| Formula | Symmetry | Case | Functional | Remark | Result | expt. |
|---|---|---|---|---|---|---|
| TiNiSi2 | Pmn21 | (100) surface, 9.5 Å film | r²SCAN | - | density of states within about 0.2 eV of the Fermi energy 0.445 states/eV per atom | - |
| tetragonal AlSb (1 0 0) | I-4m2 | film 5.5 angstroms in thickness | LDA | - | electron work function 4.38 eV | AlSb (zincblende, F-43m): work function 4.86 eV |
| wurtzite ZnS (11-20) | P63mc | film 3.8 angstroms in thickness | HSE06@PBE | - | conduction band minimum below the vacuum level 2.95 eV | ZnS (phase not stated): electron affinity 3.9 eV (300 K) |
| trigonal HfSSe | P3m1 | - | PBE+D3(BJ) | - | cell parameter a 3.660 Å; c-axis lattice parameter 5.912 Å | - |
| cubic ReTe2 (1 1 0) | Pa-3 | film 9.2 angstroms in thickness | PBE | - | electron work function 4.49 eV | - |
| monoclinic ordered In0.75Ga0.25Se | Cm | with +1% equibiaxial strain applied parallel to (10-10) | LDA | - | theoretical gap between the highest occupied and lowest unoccupied levels 0.020 eV | - |
| trigonal Mg4GeSiO8 | P3m1 | neutral Ge_i center, calculated in a cell of 28 atoms | PBEsol | - | largest host-atom relaxation distance 0.354 Å | - |
| CdSnI3Br | Cm | - | rev-vdW-DF2 | - | theoretical band gap 1.61 eV | - |
| CuSn4 | Ccce | (110) surface, 8.5 Å film | PET-OMat-S (machine-learned potential) | - | surface energy 0.41 J/m² | - |
| 1T-SnSe2 | P-3m1 | two-dimensional structure, N = 2 layers | r2SCAN+rVV10 | - | IP 6.31 eV | - |
| MoAlB MAB phase | Cmcm | neutral V_B center, 30 atoms per supercell, pure elements as reference | AM05 | doubtful: it includes the strain energy of another functional's geometry | defect formation energy 1.38 eV | - |
| hcp Cd | P63/mmc | (0001) surface, 10.6 Å film | PW91 | doubtful: it includes the strain energy of another functional's geometry | surface energy 0.15 J/m² | Cd (phase not stated): mean surface energy 0.67 J/m² (573 K) |